{"compound": "c(4×4)β reconstruction of clean GaAs(001)", "system": "neutral Mg atom on Ga's site, surface supercell of 1.28 nm²", "method": "RPBE//r²SCAN+rVV10", "remark": "r2SCAN+rVV10 missed its lab check; may include the trapping of the dopant's carrier", "ΔE(9→3) for segregation between atomic layers (negative if favourable) [eV]": -0.17, "segregation energy from the ninth to the fifth atomic layer (negative if favourable) [eV]": 0.05, "layer-9-to-layer-7 segregation energy, counting atomic layers (negative means favourable) [eV]": -0.01}